Computed values

PBEsol predicts that randomly distributed Al_Ta substitutional defects in elemental tantalum (Ta) (Im-3m, cubic) (N_defects/N_sites = 12.0/100) has a minimum interatomic distance r_min for Al-Al pairs of 2.73 angstrom, a d_min(Al–Ta) of 2.71 angstrom and a minimum interatomic distance r_min for Ta-Ta pairs of 2.72 angstrom. PBEsol gives disorder due to antisite defects in Mo3Al (Pm-3n, cubic) (S_LRO = 0.50, versus 1 for the ordered crystal and 0 for random site occupancy) a minimum interatomic distance r_min for Al-Al pairs of 2.50 angstrom, a d_min(Al–Mo) of 2.48 angstrom and a minimum interatomic distance r_min for Mo-Mo pairs of 2.32 angstrom. PBEsol predicts that randomly placed Al vacancies in PdAl (P213) (6.2 per 100 lattice sites, or 12% of the Al sites) has a minimum interatomic distance r_min for Al-Al pairs of 2.87 angstrom, a d_min(Al–Pd) of 2.48 angstrom and a minimum interatomic distance r_min for Pd-Pd pairs of 2.83 angstrom. PBEsol predicts that random vacancies on the Al sublattice of IrAl (Pm-3m, cubic) (defect-to-lattice-site ratio 6.1:100, corresponding to 12% of the aluminum positions) has a minimum interatomic distance r_min for Al-Al pairs of 2.79 angstrom, a d_min(Al–Ir) of 2.46 angstrom and a minimum interatomic distance r_min for Ir-Ir pairs of 2.48 angstrom. PBEsol gives randomly distributed Al_Hf substitutional defects in hafnium(III) nitride (HfN) (Fm-3m, cubic) (defect-to-lattice-site ratio 12.0:100, corresponding to 24% of the hafnium positions) a minimum interatomic distance r_min for Al-Al pairs of 2.94 angstrom, a d_min(Al–Hf) of 3.03 angstrom, a d_min(Al–N) of 2.01 angstrom, a minimum interatomic distance r_min for Hf-Hf pairs of 3.05 angstrom, a d_min(Hf–N) of 2.17 angstrom and a minimum interatomic distance r_min for N-N pairs of 2.77 angstrom. PBEsol gives amorphous RhAl (melt-quenched) (remark: a learned potential made the glass) a shortest d(Al–Al) of 2.49 angstrom, a closest Al···Rh contact of 2.30 angstrom and a shortest d(Rh–Rh) of 2.59 angstrom. PBEsol gives randomly distributed Al_Ru substitutional defects in elemental ruthenium (Ru) (P63/mmc, hexagonal) (N_defects/N_sites = 3.1/100) a minimum interatomic distance r_min for Al-Al pairs of 2.70 angstrom, a d_min(Al–Ru) of 2.62 angstrom and a minimum interatomic distance r_min for Ru-Ru pairs of 2.58 angstrom. PBEsol predicts that randomly distributed Al_Zr substitutional defects in zirconium(III) nitride (ZrN) (Fm-3m, cubic) (defect-to-lattice-site ratio 2.9:100, corresponding to 6% of the zirconium positions) has a minimum interatomic distance r_min for Al-Al pairs of 3.04 angstrom, a d_min(Al–Zr) of 3.12 angstrom, a d_min(Al–N) of 2.04 angstrom, a minimum interatomic distance r_min for Zr-Zr pairs of 3.17 angstrom, a d_min(Zr–N) of 2.24 angstrom and a minimum interatomic distance r_min for N-N pairs of 2.87 angstrom. PBEsol gives randomly distributed Al_Mo substitutional defects in molybdenum (Mo) (Im-3m, cubic) (N_defects/N_sites = 3.0/100) a minimum interatomic distance r_min for Al-Al pairs of 2.74 angstrom, a d_min(Al–Mo) of 2.71 angstrom and a minimum interatomic distance r_min for Mo-Mo pairs of 2.64 angstrom. PBEsol predicts that randomly distributed Al_Ti substitutional defects in titanium(III) nitride (TiN) (Fm-3m, cubic) (defect-to-lattice-site ratio 5.8:100, corresponding to 12% of the titanium positions) has a minimum interatomic distance r_min for Al-Al pairs of 2.89 angstrom, a d_min(Al–Ti) of 2.95 angstrom, a d_min(Al–N) of 2.00 angstrom, a minimum interatomic distance r_min for Ti-Ti pairs of 2.90 angstrom, a d_min(Ti–N) of 2.04 angstrom and a minimum interatomic distance r_min for N-N pairs of 2.78 angstrom. PBEsol predicts that randomly placed Al vacancies in TiAl (P4/mmm) (11.8 per 100 lattice sites, or 24% of the Al sites) (remark: the lattice partly rebuilt itself on relaxing; a cell changed shape, which a film might not allow) has a minimum interatomic distance r_min for Al-Al pairs of 2.49 angstrom, a d_min(Al–Ti) of 2.47 angstrom and a minimum interatomic distance r_min for Ti-Ti pairs of 2.32 angstrom. PBEsol gives randomly distributed Cu_Al substitutional defects in Cu3Al (Pmmn, orthorhombic) (defect-to-lattice-site ratio 6.2:100, corresponding to 25% of the aluminum positions) a minimum interatomic distance r_min for Al-Al pairs of 3.60 angstrom, a d_min(Al–Cu) of 2.54 angstrom and a minimum interatomic distance r_min for Cu-Cu pairs of 2.52 angstrom. PBEsol gives randomly distributed Al_Ta substitutional defects in tantalum(III) nitride (TaN) (P-6m2, hexagonal) (defect-to-lattice-site ratio 11.8:100, corresponding to 24% of the tantalum positions) a minimum interatomic distance r_min for Al-Al pairs of 2.45 angstrom, a d_min(Al–Ta) of 2.59 angstrom, a d_min(Al–N) of 1.86 angstrom, a minimum interatomic distance r_min for Ta-Ta pairs of 2.78 angstrom, a d_min(Ta–N) of 2.10 angstrom and a minimum interatomic distance r_min for N-N pairs of 2.60 angstrom. PBEsol gives random vacancies on the Al sublattice of Ni5Al3 (Cmmm, orthorhombic) (defect-to-lattice-site ratio 6.2:100, corresponding to 17% of the aluminum positions) a minimum interatomic distance r_min for Al-Al pairs of 2.67 angstrom, a d_min(Al–Ni) of 2.29 angstrom and a minimum interatomic distance r_min for Ni-Ni pairs of 2.31 angstrom. PBEsol predicts that randomly distributed Al_Ir substitutional defects in iridium (Ir) (Fm-3m, cubic) (N_defects/N_sites = 2.9/100) has a minimum interatomic distance r_min for Al-Al pairs of 2.79 angstrom, a d_min(Al–Ir) of 2.66 angstrom and a minimum interatomic distance r_min for Ir-Ir pairs of 2.67 angstrom. PBEsol predicts that disorder due to antisite defects in Re2Al (I4/mmm, tetragonal) (S_LRO = -0.01, versus 1 for the ordered crystal and 0 for random site occupancy) (remark: a cell changed shape, which a film might not allow) has a minimum interatomic distance r_min for Al-Al pairs of 2.55 angstrom, a d_min(Al–Re) of 2.48 angstrom and a minimum interatomic distance r_min for Re-Re pairs of 2.50 angstrom.